Computed values

LuAG (LuAG) by r2SCAN shifted to the HSE06 gap => onset of direct absorption at 10 per μm 7.56 eV, direct absorption at 589 nm 0.00 per μm, efficiency of an ideal solar cell 0.5 μm thick by direct absorption 0.0 %
Sc2AuZn3 in Pmm2 by r2SCAN meta-GGA => resistivity times mean free path along worst axis 23.7 ×10⁻¹⁶ Ω m²
CuPd4Se8 in F-43m by r2SCAN meta-GGA => field gradient Vzz (Cu) 0.00 ×10²¹ V/m²
AlMoV2 in Ama2, #40 by r2SCAN meta-GGA => log moment slope with log volume 3.25, hydrostatic bulk modulus 187 GPa